Relaxed structures from a DFT study of Y on Hf's site next to a vacancy of O in HfSiO4 (I41/amd)

They can include metastable forms, forms that only their symmetry keeps from distorting, and reference structures, such as a clean host or a free molecule. Many lattices were held, and may come from another functional. Learned potentials proposed many of the starting structures, and made any amorphous part.

A supercell with the defect (29 Hf, 119 O, 30 Si and 1 Y atoms, net moment 1 μB), relaxed in HSE06:
179
Lattice="9.8718 3.2906 8.9562 3.2906 -9.8718 -8.9562 -3.2906 9.8718 -8.9562" pbc="T T T"
O -0.001 0.351 -16.746
Si -0.003 1.605 -15.684
O 1.214 -1.69 -15.228
O 1.211 1.598 -14.594
Hf 3.285 1.648 -14.189
O 3.29 -0.429 -13.774
O -0.01 3.718 -13.107
Si 3.295 -1.636 -12.685
Hf -0.003 1.64 -12.697
O 2.08 -4.914 -12.279
O 4.497 1.642 -12.28
O 2.071 1.651 -12.277
O 2.078 -1.626 -11.611
O 4.512 -1.619 -11.61
Si 3.293 -4.872 -11.196
Si 3.285 1.653 -11.198
Hf -0.003 4.939 -11.197
O -0.001 0.434 -10.784
O 6.599 0.431 -10.774
O 6.568 2.85 -10.793
O -0.008 2.864 -10.786
O 3.29 -6.042 -10.091
O 3.294 -3.651 -10.131
O 3.293 0.445 -10.111
O 3.286 2.865 -10.116
Y 3.288 -8.178 -9.728
Hf 3.299 -1.625 -9.695
Si -0.001 1.649 -9.707
Si 6.598 1.649 -9.7
Hf 3.268 4.939 -9.705
O 1.222 -1.641 -9.292
O 5.378 -1.634 -9.289
O -1.232 4.945 -9.286
O 1.194 4.942 -9.294
O 5.298 4.94 -9.27
O 5.374 -4.926 -8.615
O 5.387 1.643 -8.616
O 1.214 1.65 -8.626
O 7.834 1.693 -8.635
O -1.257 8.276 -8.636
Hf 3.291 -4.94 -8.204
Si 6.589 -1.639 -8.207
Hf 3.291 1.653 -8.212
Si -0.014 4.945 -8.208
Si 6.526 4.93 -8.21
O 3.295 -2.854 -7.799
O 3.298 -0.423 -7.792
O 3.27 3.722 -7.794
O 3.263 6.154 -7.791
O 3.288 -6.99 -7.716
O 6.59 -2.853 -7.128
O 6.597 -0.421 -7.132
O -0.005 3.73 -7.133
O 6.55 3.719 -7.12
O 6.566 6.144 -7.122
O -0.02 6.162 -7.131
Hf 6.579 -4.936 -6.72
Si 3.297 -1.645 -6.718
Hf 0 1.65 -6.727
Hf 6.565 1.652 -6.706
Si 3.28 4.937 -6.716
Hf 0.014 8.236 -6.704
O 2.069 -4.914 -6.295
O 4.508 -4.918 -6.296
O 2.079 1.644 -6.309
O 8.657 1.598 -6.271
O 4.504 1.651 -6.311
O 2.078 8.229 -6.301
O 4.506 8.223 -6.304
O 8.658 -1.662 -5.629
O 2.082 -1.646 -5.638
O 4.512 -1.65 -5.638
O 2.07 4.938 -5.633
O 4.497 4.941 -5.637
O 8.654 4.886 -5.639
Si 3.289 -4.933 -5.224
Hf 6.585 -1.649 -5.222
Si 3.291 1.645 -5.226
Si 9.872 1.622 -5.186
Hf 0 4.935 -5.219
Hf 6.579 4.935 -5.226
Si 3.295 8.227 -5.221
O -0.001 0.42 -4.858
O 6.573 -6.15 -4.815
O 6.584 -3.722 -4.814
O 6.572 0.428 -4.811
O 0.001 2.857 -4.829
O 6.582 2.855 -4.813
O 0.011 7.019 -4.808
O 6.584 7.017 -4.805
O 3.32 0.423 -4.158
O 3.301 2.863 -4.151
O 3.29 -3.723 -4.135
O 9.856 -3.728 -4.148
O 9.875 0.411 -4.116
O 9.871 2.846 -4.13
O 3.297 7.016 -4.139
O 3.294 9.442 -4.142
Si -0.002 1.625 -3.766
Si 6.577 -4.936 -3.734
Hf 9.874 -1.663 -3.717
Hf 3.308 -1.642 -3.735
Si 6.582 1.642 -3.729
Hf 3.289 4.935 -3.733
Si 6.579 8.237 -3.733
O 5.371 -1.654 -3.321
O 1.222 -1.644 -3.324
O 7.795 -1.646 -3.315
O 5.368 4.937 -3.321
O 7.795 4.939 -3.323
O 1.214 4.96 -3.323
O 5.357 -4.935 -2.658
O 7.784 -4.936 -2.65
O 1.249 1.594 -2.74
O 7.802 1.64 -2.656
O 5.373 1.647 -2.648
O 5.373 8.252 -2.64
O 7.786 8.253 -2.641
Hf 9.864 -4.944 -2.237
Si 6.581 -1.647 -2.237
Hf 3.293 1.645 -2.238
Hf 9.88 1.64 -2.227
Si 6.583 4.937 -2.243
Hf 3.288 8.23 -2.237
O 3.273 -2.86 -1.816
O 9.871 -2.862 -1.828
O 3.3 -0.439 -1.838
O 9.876 -0.436 -1.813
O 3.29 3.728 -1.834
O 3.294 6.156 -1.823
O 6.566 -2.858 -1.155
O 6.58 -0.435 -1.156
O 6.592 3.726 -1.159
O 6.58 6.157 -1.166
O 6.58 10.396 -1.105
Hf 6.598 1.642 -0.752
Si 9.872 -1.653 -0.739
Si 3.272 -1.639 -0.743
Si 3.291 4.938 -0.747
Hf 6.579 8.209 -0.749
O 10.984 -4.966 -0.361
O 2.173 1.62 -0.365
O 4.569 1.649 -0.316
O 8.669 1.638 -0.34
O 4.515 8.234 -0.329
O 8.653 -1.658 0.336
O 4.481 -1.646 0.344
O 11.08 -1.645 0.347
O 4.509 4.931 0.329
O 8.658 4.94 0.332
Hf 6.577 -1.648 0.746
Si 3.341 1.642 0.743
Si 9.88 1.641 0.739
Hf 6.581 4.918 0.747
Hf 6.58 11.444 0.871
O 6.598 0.422 1.161
O 6.602 2.853 1.162
O 6.579 6.993 1.153
O 6.58 9.404 1.177
O 3.313 0.431 1.832
O 9.873 0.431 1.823
O 3.303 2.856 1.828
O 9.875 2.857 1.812
Hf 9.873 -1.651 2.239
Si 6.587 1.637 2.239
Si 6.581 8.184 2.254
O 5.365 4.932 2.643
O 7.792 4.932 2.651
O 5.368 1.635 3.315
O 7.797 1.64 3.322
O 7.795 8.204 3.326
Hf 9.874 1.649 3.7
Si 6.575 4.928 3.73
O 9.866 -0.422 4.145
O 6.55 3.708 4.799
Hf 6.563 1.646 5.22
O 8.65 1.649 5.634
O 8.619 4.884 6.216
Si 9.872 1.647 6.69
